Simulation summary

Q: What does PBEsol give for the 180° domain wall on (010) in polar orthorhombic (Pca21) ZrO2 (with the tetragonal pattern kept and the polar layers shifted by half a cell, at -2% biaxial strain across the polar axis) (remark: not checked against measurements)?
A: The domain-wall energy is 291.8 mJ/m², the coherent domain-wall motion barrier per step, with O kept in its cation tetrahedron is 28.1 mJ/m² and the change in polarization across the wall, with oxygen staying in its cation tetrahedron is 122.0 μC/cm².

Q: What does ωB97X-D3(BJ) give for gaseous GaCl2(NH3)⁺ (singlet, cation of: amminedichlorogallium)?
A: The net Hirshfeld charge on the Ga atom is 0.67 e, the net charge on each Cl atom from Hirshfeld population analysis is -0.07 e and the Hirshfeld partial charge of the ammonia ligand is 0.47 e.

Task: estimate the r2SCAN result for substitutional Pt on the Ta site in amorphous Ta<sub>2</sub>N (mean over sites) (remark: not checked against measurements; a learned potential made the glass).
Answer: substitutional defect formation energy (bulk Pt and bulk Ta reservoirs) 1.11 eV

Task: estimate the r²SCAN+rVV10 result for a gain peak (mostly the antisymmetric Si-O stretch of O bonded to two Si) in the infrared difference spectrum (after less before, reacting groups only, field normal to the surface, 20 cm-1 line width) of the step O-H* + SiMe3Cl → O-SiMe2Cl* + CH4 on amorphous SiO<sub>2</sub> slab bearing 4.1 OH per square nanometer of surface (1.5 nm² cell) (remark: such values missed their lab check in r2SCAN+rVV10; one small patch, and a learned potential made the glass; the product may have lower forms).
Answer: ω<sub>harm</sub> 1146 cm^-1

Task: estimate the HSE06 result for Pd on Hf's site in monoclinic HfO2 (P21/c) (net spin 1 μB at charge -1 and 0 μB at charge -2, in a metastable form at charge -1) (remark: the carrier changes its orbital on the way; the host also self-traps holes; such barriers missed their lab check, and real ones can be far lower).
Answer: nonradiative hole capture barrier in the Marcus approximation, charge state -2 before capture 0.07 eV

Task: estimate the ωB97M-V/SMD//B3LYP-D4 result for the second transition state in the aqueous cleavage of the Ge-O bond of Ge(GeH3)3-OH (a cluster model of germanium) by H2O2 (keeping its O-O bond) (3 further explicit waters, etchant at 1 mol/L, associative path; at this point: Ge-O breaks and 2 H transfers).
Answer: Wiberg bond index (WBI) for the Ge-O bond to the departing group 0.44, IAO atomic charge at the Ge centre 0.45 e and q<sub>IAO</sub>(leaving O) -0.89 e

Task: estimate the harmonic transition-state theory on r²SCAN+rVV10//rev-vdW-DF2 result for the reaction Al(N(CH3)2)* + H* → Al* + HN(CH3)2* on Al-terminated γ-TiAl(110) (remark: the same calculation in rev-vdW-DF2 missed its lab check on barriers; the slab's lower magnetic state isn't used).
Answer: 200 °C forward rate constant per site at unit coverages, log10(k/s⁻¹) -5.1, 300 °C forward rate constant per site at unit coverages, log10(k/s⁻¹) -1.8, 400 °C forward rate constant per site at unit coverages, log10(k/s⁻¹) 0.6 and log10 k<sub>b</sub> (s⁻¹ per site, unit coverages) at 300 °C 6.4

Q: What does r²SCAN molecular dynamics give for one impact of a neutral 50 eV Ar atom on clean (110)-oriented tungsten surface (incident along the normal, on a line that passes 0.87 Å from W at the top and 0.84 Å from W 2.1 Å below the top, slab at 0 K, depths below the host's highest atom, negative above it) (remark: one trajectory, not a mean)?
A: The projectile depth at 0.8 fs is -4.17 Å, the projectile depth at 5 fs is -3.52 Å, the projectile depth at 9.2 fs is -2.87 Å, the projectile depth at 13.4 fs is -2.22 Å, the projectile depth at 17.7 fs is -1.57 Å and the projectile depth at 22.9 fs is -0.98 Å.

Q: What does HSE06 ΔSCF on r²SCAN geometries give for an O atom (neighbours Zn at 1.90 Å (which has 4 O), Zn at 1.95 Å (3 O), Zn at 2.03 Å (5 O), Zn at 2.06 Å (5 O); 3.19 Å from the defect) at an O vacancy holding one H (charge -1; as H on metal; the missing O was bonded to 1 In and 3 Zn; nearest metals Zn at 1.9 Å, Zn at 2.0 Å, Zn at 2.1 Å, In at 2.1 Å and Zn at 3.0 Å) in indium zinc oxide (amorphous, 1 In per 3 Zn) (remark: not checked against measurements; a learned potential made the glass; it may ionize in a larger cell; metals trap two of the electrons, and in HSE06 such forms are almost never as stable as charge +1; without the cell's charged background, about 0.2 eV higher per unit of positive charge)?
A: The O 1s XPS binding energy shift vs. the mean over O atoms in the defect-free film is -0.98 eV.

Q: What does r²SCAN+rVV10 give for tetragonal (P42/nmc) Hf0.5Zr0.5O2 with Al on 12.5% of the cation sites and W on 6.25% of the cation sites (stress-free, one quasi-random Hf13Zr13Al4W2O64 cell) (remark: not checked against measurements; the tetragonal cell is distorted, and is tetragonal only on average)?
A: The Hill-averaged bulk modulus is 183 GPa and the shear modulus (Voigt–Reuss–Hill average) is 64 GPa.

Q: What does detailed balance with unit sticking on rev-vdW-DF2 give for Al(C2H5)2I adsorbed on Al-terminated Al3Ta(110) (remark: this method missed its lab check on binding energies; some starts fell apart, so it may be short-lived)?
A: The log10 k<sub>des</sub>(200 °C) in s⁻¹ is 0.0, the log10 k<sub>des</sub>(300 °C) in s⁻¹ is 3.2 and the log10 k<sub>des</sub>(400 °C) in s⁻¹ is 5.4.

Q: What does r2SCAN give for a C<sub>i</sub> center in β-trisilicon tetranitride (No. 176) (net spin 1 μB at charge -1 and 0 μB at charge -2, in a metastable form at charge -2) (remark: one vibration describes it poorly; such barriers missed their lab check, and real ones can be far lower)?
A: The classical electron-capture energy barrier from the crossing of the configuration-coordinate curves, initial charge -1 is 0.64 eV, the electron capture barrier from Marcus theory (initial charge state -1) is 0.06 eV and the nonradiative hole capture barrier in the Marcus approximation, charge state -2 before capture is 0.72 eV.

Task: estimate the ωB97M-V//ωB97X-D3(BJ) result for the gas-phase ligand exchange Pt(CH3)3Cp + BH3 → PtH(CH3)2Cp + BH2CH3 (remark: not checked against measurements).
Answer: H(products) − H(reactants) at 298 K -71.8 kJ mol⁻¹, Gibbs free energy change for the reaction at 100 °C and 1 bar -78.8 kJ mol⁻¹, Gibbs free energy change for the reaction at 200 °C and 1 bar -81.0 kJ mol⁻¹, Gibbs free energy change for the reaction at 300 °C and 1 bar -83.2 kJ mol⁻¹ and Gibbs free energy change for the reaction at 400 °C and 1 bar -85.4 kJ mol⁻¹

Task: estimate the harmonic transition-state theory on RPBE//rev-vdW-DF2 result for the reaction MoO(OH)I2* → MoO2I2* + H* on Mo(321) (remark: the barrier may be far too high, as the path may not begin at the reactant's lowest pose).
Answer: log10 k<sub>b</sub> (s⁻¹ per site, unit coverages) at 300 °C 0.5

Q: What does DD-r²SCAN give for the v<sub>In</sub>-H<sub>i</sub> associate in cubic indium monophosphide (No. 216) (in its lowest form at each charge)?
A: The (−/2−) thermodynamic transition level above the valence band edge is 0.69 eV, the rate of change with pressure of E<sub>T</sub> − E<sub>V</sub> for the (-1/-2) level is -29 meV/GPa and the pressure coefficient of the (-1/-2) transition level relative to the conduction band, as depth below the CBM is 117 meV/GPa.

Q: What does r²SCAN + T-matrix and Boltzmann transport give for a Cl<sub>i</sub> center in diamond (carbon) (charge -1, no free-carrier scattering, 1e20 defects/cm³, 300 K, relaxation-time approximation) (remark: this method missed its lab check on dopants that give free carriers)?
A: The phonon frequency at 50% cumulative lattice thermal conductivity is 4.8 THz and the phonon mean free path at 50% cumulative thermal conductivity is 2000 nm.

Q: What does rev-vdW-DF2//r²SCAN+rVV10 give for the etch reaction Ir(s) + 3 HCOOH(g) → Ir(HCOO)3(g) + 1.5 H2(g) of Ir bulk crystal (Fm-3m) (remark: only r2SCAN+rVV10 has a lab check's verdict)?
A: The overall reaction energy, normalised to the number of atoms removed is 3.05 eV.

Task: estimate the r²SCAN on r²SCAN+rVV10 geometries result for the reaction Si-O + H2O → Si-OH + H-O of one molecule with one Si-O bond in Al<sub>2</sub>SiO<sub>5</sub> in the amorphous state (at one 1.6 Å bond picked as typical, with the attacked Si bonded to 4 O, and the leaving O to 2 Si at an angle of 137° to the bond) (remark: not checked against measurements; a learned potential made the glass; other bonds change too; the search is unsure in glasses with a metal).
Answer: reactant complex energy with respect to the isolated molecule and the empty glass -0.43 eV

Task: estimate the r²SCAN+rVV10 result for (001)-oriented polar orthorhombic Hf<sub>0.5</sub>Zr<sub>0.5</sub>O<sub>2</sub> (space group Pca2_1) between short-circuited (110)-oriented molybdenum electrodes (8 cation planes thick, ordered alloy, bcc Mo strained to fit the film, single domain, polarization counted from cubic fluorite, with Si in place of all the outermost cations at its top interface, at the top electrode) (remark: this method missed its lab check; an interface reacted; includes any change in the interface's bonding).
Answer: change in the interfacial barrier E<sub>C</sub> − E<sub>F</sub> on ferroelectric switching (P away from minus toward the electrode) 0.64 eV, electron barrier change ΔΦ<sub>n</sub> upon switching, scaled to the thick-film limit (polarization away from the electrode minus toward it) 0.70 eV and screening length λ<sub>eff</sub> 0.057 Å

Q: What does PBEsol ΔSCF on r²SCAN+rVV10 geometries give for a C atom (bonded to 3 H and C; one of 2 alike) of intact adsorbed AlMe2(OiPr) on Si(100)-(2×1), with one OH and one H on each dimer, and every OH on the same side of the row (coverage 0.85 per nm²) (remark: not checked against measurements)?
A: The C 1s binding energy shift relative to C bonded to 3 H and C in gas-phase AlMe2(OiPr) is -1.34 eV.

Q: What does r2SCAN give for Ga on N's site in wurtzite GaN (P63mc) (charge +4) (remark: such values missed their lab check, which had only other elements)?
A: The initial-state shift in Ga 2p core-electron binding energy (ΔCEBE) from its perfect-crystal value, for a single atom 0.7 Å from the defect center is 3.54 eV, the initial-state Ga 2p BE shift vs. the perfect crystal (avg. of 2 atoms, 2.3 Å from defect center) is 2.58 eV, the initial-state shift in Ga 2p core-electron binding energy (ΔCEBE) from its perfect-crystal value, for a single atom 2.5 Å from the defect center is 2.35 eV, the initial-state shift in Ga 2p core-electron binding energy (ΔCEBE) from its perfect-crystal value, for a single atom 2.9 Å from the defect center is 2.18 eV and the initial-state Ga 2p BE shift vs. the perfect crystal (avg. of 3 atoms, 3.3 Å from defect center) is 1.71 eV.

Task: estimate the B3LYP-D4/C-PCM result for the first transition state in the aqueous cleavage of the Ge-O bond of Ge(OH)2F-OSiH3 (a cluster model of SiGe's oxide) by acid hydrolysis with H3O⁺ (3 further explicit waters, etchant at 1 mol/L, associative path; at this point: Ge-O forms).
Answer: interatomic distance r(Ge-O) for the bond to the departing group 1.741 Å, magnitude of the imaginary wavenumber 84 cm^-1, r(Ge–O, forming) 2.750 Å and angle between the incoming and leaving groups at the reaction center 82 degrees

Q: What does r²SCAN-D4//ωB97X-D3(BJ) give for gaseous PtO(OH)⁺ (singlet, cation of: hydroxooxoplatinum) (remark: the triplet is spin-contaminated, so the true gap may differ much)?
A: The E<sub>el</sub>(S = 1) − E<sub>el</sub>(S = 0) is 0.47 eV.

Q: What does rev-vdW-DF2 give for the loss of one H atom from adsorbed CH<sub>3</sub>CH<sub>2</sub>CH<sub>2</sub>CH to the N/Ti-terminated TiN(100) surface, leaving CH<sub>3</sub>CH<sub>2</sub>CH<sub>2</sub>C* and H*?
A: The d(C–H) at the transition state for the bond being cleaved is 1.53 Å, the magnitude of the imaginary frequency at the transition state in the rigid-slab approximation is 1027 cm^-1, the total net Bader charge of the adsorbed species in the TS geometry is 0.02 e and the ZPE correction to the forward barrier is -0.13 eV.

Task: estimate the r²SCAN+rVV10 result for a rhodium adatom on copper (110).
Answer: energy change for site exchange with a surface atom -0.333 eV

Q: What does r2SCAN give for an O atom (of a hydroxyl; neighbours Zn at 1.91 Å (which has 4 O), Zn at 1.97 Å (4 O), Zn at 2.12 Å (5 O); H at 1.007 Å; 1.01 Å from the defect) at interstitial H (charge -1; as a hydroxyl; nearest metals Zn at 2.5 Å, Zn at 2.6 Å, Zn at 2.6 Å, In at 2.9 Å and In at 2.9 Å) in amorphous mixed oxide of indium, gallium and zinc in the atomic proportions 5:1:3 (remark: such values missed their lab check; a learned potential made the glass; metals trap two of the electrons, and in HSE06 such forms are almost never as stable as charge +1; includes a lasting rearrangement of the glass)?
A: The NQCC C_Q for ¹⁷O is -4.17 MHz and the asymmetry parameter of the nuclear quadrupole interaction is 0.40.

Q: What does r2SCAN give for an O atom (bonded to 2 In, 1 Ga and 1 Zn; 2.69 Å from the defect) at interstitial H (charge -1; as H on metal; nearest metals Zn at 1.7 Å, In at 1.8 Å, In at 2.7 Å, Zn at 3.3 Å and In at 3.4 Å) in amorphous mixed oxide of indium, gallium and zinc in the atomic proportions 1:3:6 (remark: such values missed their lab check; a learned potential made the glass; usually not the lowest form at this charge)?
A: The NQCC C_Q for ¹⁷O is -1.36 MHz and the asymmetry parameter of the nuclear quadrupole interaction is 0.73.

Q: What does ωB97M-V//ωB97X-D3(BJ) give for the gas-phase ion-pair formation e⁻ + InH2(OiPr) → InH(OiPr)⁺ + H⁻ + e⁻ (remark: not checked against measurements)?
A: The thermochemical onset at 0 K is 8.90 eV.

Task: estimate the optB88-vdW//rev-vdW-DF2 result for SiBr* dissociation to Br* and Si* on the Si-terminated (112) surface of tetragonal WSi<sub>2</sub> (remark: the same calculation in rev-vdW-DF2 missed its lab check).
Answer: E<sub>a</sub> from the adsorbed reactant 0.20 eV

Q: What does CCSD(T)//ωB97X-D3(BJ) give for the dissociative (e,2e) reaction of gas-phase AlH<sub>2</sub>Cl leading to neutral AlHCl and the H⁺ ion (remark: not checked against measurements)?
A: The thermochemical onset at 0 K is 17.18 eV.

Task: estimate the r2SCAN result for YRhIn (No. 189) (r2SCAN structure).
Answer: Fermi velocity averaged over the Fermi surface 4.25 ×10⁵ m/s

Task: estimate the r2SCAN result for polar orthorhombic (Pca21) Hf0.5Zr0.5O2 with La on 6.25% of the cation sites and compensating vacancies on 1.56% of the O sites ((111) film at +3% biaxial strain, one quasi-random Hf15Zr15La2O63 cell, lowest unconstrained path found for polarization reversal in 32 formula units) (remark: not checked against measurements).
Answer: ΔE<sub>sw</sub> (switching barrier) 38.0 meV per formula unit